Simulation summary

Fe₂Pt₈Ag (C2/m, #12)
functional: r2SCAN
magnetisation μ0M: 0.65 T
spin polarization ratio at the Fermi level: -27 %

GdWO₄I (C2/m, #12)
functional: r2SCAN
magnetisation μ0M: 0.60 T